First-principles data

[r2SCAN+rVV10] Pb6Se5 (No. 12): formation energy = -0.50 eV atom⁻¹
[hybrid DFT (HSE06)] CdGaBO4 (No. 82): formation energy = -1.96 eV atom⁻¹